Calculated properties

Fe2O3 in Cmc21 / HSE / largest atomic moment 3.66 μB / magnetisation 0.00 T / lead of parallel spins over the best other order -332 meV per magnetic atom; vs expt.: Fe2O3 (α, corundum, R-3c): ordered moment = 5 μB (for Fe); Fe2O3 (γ, maghemite, spinel, Fd-3m): saturation magnetisation = 0.503 T (298 K, approximate, bulk value)
Er6RuPd2 in P-62m, interstitial H / r²SCAN (remark: 4f moments left out) / binding energy of one added H atom 0.93 eV / volume that one added H atom takes up 4.5 Å³ / change of the cell's net moment with one H atom added 0.00 μB